Computed values

According to HSE06 ΔSCF on r²SCAN+rVV10 geometries, a Br atom (bonded to Si of the surface) of reacted HBr (split into Br (on Si) and H (on Ge)) on adsorbate-free (100) surface of Si0.5Ge0.5 with p(2×2)-ordered tilted dimers (surface coverage 0.82 nm⁻²) (remark: its lab check passed, but had no case like this; one random arrangement of the alloy; other products may be lower) has a Br 3d5/2 binding energy (referenced to the vacuum level of the adsorbate-free surface, calibrated to one measured line) of 73.99 eV.

According to r²SCAN+rVV10//rev-vdW-DF2, the sublimation 1/2 Ga2(C2H6NO)2(Et)4(s) → GaC6H16NO(g) (C2H6NO has SMILES NCC[O-]) (molecular solid, space group: P21/c, formula units per primitive cell: 2, packing: hypothetical, from the Al analog) (remark: the same calculation in rev-vdW-DF2 missed its lab check on differences between like compounds; the molecule's bonding changes as it leaves the crystal) has a static sublimation energy without vibrational contributions of 124.1 kJ/mol and a Δ_subH at 298 K of 119.9 kJ/mol.

At the r²SCAN+rVV10 level, the band of the twist of CH2 bonded to two C (mixed with the bend of CH bonded to two C and Ir; the lower in wavenumber of 2 such; one mode per cell) at the reacting site after the step O-H* + Ir(MeCp)(chd) → O-Ir(chd)* + MeCpH (chd = 1,3-cyclohexadiene) on α-cristobalite SiO2(101) surface with 4.9 single silanol groups per nm² (simulation cell of 1.6 nm²) (remark: the product may have lower forms) shows a fraction of the band's vibrational character from the assigned motion of 76 %.

At the r2SCAN level, an oxygen-on-nitrogen antisite in orthorhombic Si2N2O [Cmc21] (total magnetic moment 0 μB for q = -1 and 1 μB for q = -2, metastable configuration at q = -2) (remark: one charge is never the lowest (negative U); one charge would lose its carrier to a band; this method missed its lab check) shows a charge-state transition level (−/2−) referenced to the VBM of 5.93 eV and a charge-state transition level (−/2−) under the CBM of -0.30 eV.

At the r²SCAN on HSE06 geometries level, P on Ga's site in zinc-blende GaP [F-43m] (charge +1, spin 1/2, about C3v symmetry, nucleus: P with 4 P at 2.25 to 2.57 Å, part of the defect, 2.57 Å from the atom with the most spin) shows a net spin within the atom's Voronoi cell of 0.176 electrons.

At the PBEsol on r²SCAN geometries level, densified a-SiO2 with one extra In atom (EF − E_VBM = Eg/2) (remark: not checked against measurements; the glass is a bond-switching model) shows a ground-state charge state of 1 e.

At the HSE06 level, Er on Cd's site in wurtzite CdSe [P63mc] (with the pure elements as reservoirs) (remark: the guest's 4f shell is frozen; not checked against measurements) shows a defect formation energy with EF halfway between the VBM and CBM of -2.88 eV, a most stable charge state with the Fermi level at midgap of 1 e and a formation energy E_f of the defect with charge +1 for a Fermi level at the top of the valence band of -3.68 eV.

According to G0W0@ωB97X-D3(BJ)//ωB97X-D3(BJ), gaseous WCl(NH2) (name: amidochlorotungsten) (remark: not checked against measurements; a ground state's spin is unsure) has an EB of occupied level 13 (numbered from the HOMO, degenerate levels grouped) of 16.9 eV, an EB of occupied level 14 (numbered from the HOMO, degenerate levels grouped) of 23.9 eV and an EB of occupied level 15 (numbered from the HOMO, degenerate levels grouped) of 26.5 eV.